[r2SCAN] F-43m InP containing 3.1×10²⁰ cm⁻³ of Ga_In defects (1.56% of In sites), periodic array of neutral dopants, at the undoped r2SCAN+rVV10 lattice, site symmetry -43m (remark: not checked against measurements): average distance from Ga to its nearest neighbors = 2.402 Å, Ga displacement from the substitutional site = 0.00 Å, mean nearest-neighbour distance at the substitution site in the pristine host = 2.549 Å